Simulation summary

With RPBE ΔSCF on r2SCAN+rVV10 geometries, we obtain for a surface Rh atom (bonded to 9 Rh, and to Cl of the adsorbate; level with the adsorbate-free surface's top heavy atom; one of 3 alike) beside reacted ClF3 (split into Cl (on Rh) and 3 × F (on Rh)) on pristine Rh(111) (surface coverage 1.01 nm⁻²) (remark: its lab check passed, but had no case like this; other products may be lower) a Rh 3d5/2 core-level binding energy (CLBE, Fermi-level reference, aligned to one measured peak) of 306.85 eV and a Rh 3d5/2 CLS relative to the substrate component of -0.37 eV.